WV6Ge in Pm-3, no. 200, W(V)^{0} defect, vs. pure elements, 32 atoms/cell; PBEsol; formation enthalpy 0.30 eV
Nb2Zr3Ge3 in P63/mcm, no. 193, V(Nb)^{0} defect, vs. pure elements, 32 atoms/cell; r²SCAN; formation enthalpy 2.10 eV
LaCaN4 in C2, no. 5, La(Ca)^{0} defect, vs. pure elements, 24 atoms/cell; r²SCAN; formation enthalpy -1.25 eV
Pt3RuLa2As4 in P-4m2, no. 115, V(As)^{0} defect (site 3 of 3), vs. pure elements, 30 atoms/cell; MACE-MPA-0 (machine-learned potential); formation enthalpy 2.81 eV
CuTaGe2 in P4/nmm, no. 129, Ge(Cu)^{0} defect, vs. pure elements, 32 atoms/cell; PBEsol; formation enthalpy 2.23 eV
Sc2HfIr9 in P4/mmm, neutral Sc vacancy, 24-atom cell, from the pure elements; TM (remark: doubtful: it includes the strain energy of another functional's geometry); formation enthalpy 5.34 eV
Sr6CSeCl6 in P4/mmm, no. 123, C(Cl)^{0} defect (site 1 of 3), vs. pure elements, 28 atoms/cell; vdW-DF2 (remark: doubtful: it includes the strain energy of another functional's geometry); formation enthalpy 6.81 eV
Cu2Pd in I4/mmm, no. 139, Cu(Pd)^{0} defect, 27-site supercell, μ_Pd at the Pd-rich limit; MACE-MPA-0 (machine-learned potential); formation enthalpy 0.54 eV
Al2Pd5La in I4/mmm, no. 139, V(La)^{0} defect, vs. pure elements, 32 atoms/cell; PBEsol; formation enthalpy 4.26 eV
In7As5Sb2 in Cm, no. 8, V(Sb)^{0} defect (site 1 of 2), vs. pure elements, 42 atoms/cell; PBEsol (remark: doubtful); formation enthalpy 1.45 eV
Al3Ag3Co in R3m, no. 160, V(Ag)^{0} defect (site 1 of 3), vs. pure elements, 28 atoms/cell; LDA (remark: doubtful: it includes the strain energy of another functional's geometry); formation enthalpy 0.93 eV
SnSCNF in Pnma, no. 62, V(S)^{0} defect, vs. pure elements, 40 atoms/cell; HSE06 (remark: doubtful: it includes the strain energy of another functional's geometry); formation enthalpy 1.10 eV